First-principles data

Within WC, Ti3Co3GeSi2 [P-62m] (at 12 GPa) is found to have a density of states N(E) averaged over approximately EF ± 0.2 eV of 0.693 states/eV per atom.